Calculated properties

PBEsol gives Ag1 Au1 Pd2 Si4 Sr2 in C222, no. 21 (remark: without LO-TO splitting) a highest zone-center phonon frequency of 361 cm⁻¹.

HSE06 gives K2 S2 Zn1 in Ibam, no. 72 (remark: without LO-TO splitting) a highest zone-center phonon frequency of 301 cm⁻¹.

PBEsol gives Ge1 Pb3 Si6 in R3m, no. 160 (on the lattice of Sn3GeSi6) (remark: without LO-TO splitting) a highest zone-center phonon frequency of 468 cm⁻¹.

PBEsol gives ordered Ga0.2Al0.8N in I-4, no. 82 (at 5 GPa) (remark: without LO-TO splitting) a highest zone-center phonon frequency of 745 cm⁻¹.

PBEsol predicts that ordered RbBa0.5Sr0.5Sb in P-4m2, no. 115 (remark: without LO-TO splitting) has a highest zone-center phonon frequency of 109 cm⁻¹.

PET-OMat-S (machine-learned potential) predicts that Al1 Cu2 Ni2 in I4/mmm, no. 139 (+2% biaxial strain in the (001) plane, other dimensions held) (remark: without LO-TO splitting) has a highest zone-center phonon frequency of 301 cm⁻¹.

PBEsol predicts that Ba1 F6 Ge1 in Fm-3m, no. 225 (remark: without LO-TO splitting) has a highest zone-center phonon frequency of 621 cm⁻¹.

r²SCAN gives B1 Ca1 Mg2 N3 in P63/mmc, no. 194 (remark: without LO-TO splitting) a highest zone-center phonon frequency of 1790 cm⁻¹.

r²SCAN gives ordered PbS0.2Se0.4Te0.4 in R3m, no. 160 (remark: without LO-TO splitting) a highest zone-center phonon frequency of 196 cm⁻¹.

PET-OMAD-S (machine-learned potential) gives Al1 Ca1 Ga1 Ir1 in R3m, no. 160 (remark: without LO-TO splitting) a highest zone-center phonon frequency of 353 cm⁻¹.

r²SCAN gives Ga3Al2PAs4 in R3m (-1.6% uniaxial strain along [11-20]) (remark: without LO-TO splitting) a highest zone-center phonon frequency of 388 cm⁻¹.

HSE06 predicts that Cu1 Ge2 Mn1 Y1 in I-4m2, no. 119 (remark: doubtful; without LO-TO splitting) has a highest zone-center phonon frequency of 258 cm⁻¹.